Calculated properties

1. Cl on O's site in amorphous In2O3, Fermi level at the conduction band minimum, against ½Cl2 and ½O2: DD-PBE0 (remark: a learned potential made the glass; not checked against measurements; some sites trap no further electrons) formation energy spread (1σ) over sites at charge +1 0.51 eV
2. SiCl2SiCl3(ads) → SiCl3(ads) + SiCl2(ads) on hexagonal MoSi2(10-11) (Si termination): rev-vdW-DF2 (remark: this method missed its lab check) barrier height from the adsorbed reactant to the transition state 0.33 eV